Calculated properties

With r2SCAN, we obtain for a vanadium atom occupying a Ta lattice site in orthorhombic tantalum(V) nitride (8f Wyckoff site, 6 N neighbours, mean distance 2.09 Å) an unpaired-electron count n_unp at a net charge of +4 of 0.0, an unpaired-electron count n_unp at a net charge of 0 of 0.0, an unpaired-electron count n_unp at a net charge of -1 of 1, an unpaired-electron count n_unp at a net charge of -2 of 2, a V local moment for q = -1 (PAW sphere) of 0.88 Bohr magnetons and a V local moment for q = -2 (PAW sphere) of 1.60 Bohr magnetons.
With LAK on r2SCAN geometries, we obtain for an O atom (bonded to 1 In, 1 Ga and 2 Zn; 3.19 Å from the defect) at an O vacancy holding one H (charge -1; as H on metal; the missing O was bonded to 1 In and 3 Zn; nearest metals Zn at 2.0 Å, Zn at 2.2 Å, In at 2.2 Å, Zn at 2.4 Å and Zn at 3.2 Å) in non-crystalline In–Ga–Zn oxide with [In]:[Ga]:[Zn] = 2:1:3 (remark: such values missed their lab check; a learned potential made the glass; it may ionize in a larger cell; metals trap two of the electrons, and in HSE06 such forms are almost never as stable as charge +1) a ¹⁷O C_Q of 4.24 MHz.
With HSE06 ΔSCF, we obtain for an In atom (bonded to 5 O at 2.02 to 2.15 Å; 4.2 Å from the defect's centre; 4.7 Å into the amorphous InGaZnO4 from the interface) at interstitial O (charge +1; spin moment 1 μB; 2.7 Å into the amorphous InGaZnO4 from the interface) in a stack of amorphous SiO2/amorphous InGaZnO4 heterostructure (remark: atoms' shifts narrowly missed their lab check; one small model of the interface; the mean of any spin-split line; includes a wider rearrangement of the stack) an In 3d core-level shift relative to the same atom in the defect-free structure of 0.15 eV.
Calculations on the Ti5Si3(0001) slab with one Mg atom substituted at the Si site 2.6 Å below its Si/Ti-terminated surface with rev-vdW-DF2 (remark: run without spin, though it may be magnetic) yield a Mg z-coordinate relative to the top atoms of the clean slab (positive towards vacuum) of -2.54 Å, an off-site relaxation distance of magnesium of 0.08 Å, a Mg–Ti NN distance of 2.68 Å, a Mg–Si NN distance of 2.87 Å, a Bader net atomic charge Q(Mg) of 1.29 e and a maximum displacement of the host atoms of 0.15 Å.
Calculations on the band of the C-C stretch of CH bonded to two C and Mo (mixed with the bend of CH bonded to two C and Mo; bend of CH bonded to two C and two Mo; the 2nd highest in wavenumber of 3 such; 2 modes per cell) at the reacting site after the step aniline → NHPh* + H* (aniline dissociates at a bond to H) on Mo(110) with no preadsorbed species (A_cell = 1.1 nm²) with rev-vdW-DF2 (remark: the product may have lower forms) yield an average length of the bonds undergoing the stretching vibration of 1.449 Å.
Calculations on N on O's site near the interface of amorphous Al2O3 on amorphous InGaZn4O7 (6.4 Å into the amorphous InGaZn4O7 from interface 1, at a site bonded to 1 Ga + 1 In + 2 Zn) with HSE06 (remark: one site in one model; a nearby site is lower; a lower state of another sort isn't counted; includes a wider rearrangement of the stack; not converged with the cell's size; this method missed its lab check) yield a spacing of the (q/q−1) and (q+1/q) charge transition levels, U_eff = ε(q/q−1) − ε(q+1/q), at q = +4 of -0.43 eV.
With r2SCAN, we obtain for vacancy-mediated migration of Sb in divanadium nitride (V2N) [P-31m, no. 162] (on the V sublattice, in a pair with one V vacancy) (remark: this method missed its lab check) an extrinsic diffusion activation energy (fixed vacancy concentration) of 1.97 eV.
Calculations on cubic rocksalt (B1) ZnO with sodium and indium substituting 25% and 25% of the cations, respectively (zero external stress, random alloy modelled by one Zn24Na12In12O48 SQS) with r2SCAN+rVV10 yield an effective coordination number of O of 5.4 and a mean interatomic distance from O to its bonded neighbors of 2.176 Å.